r2SCAN+rVV10 run on MgCl₂ (101̄4), ligand transfer Cl* + Ga(CH3)3 → CH3* + GaCl(CH3)2, which hands CH3 to a top Mg atom (originally bonded to 5 Cl), 1.56 nm² cell finished: bond length of the newly formed C–Mg bond in the product state = 2.24 Å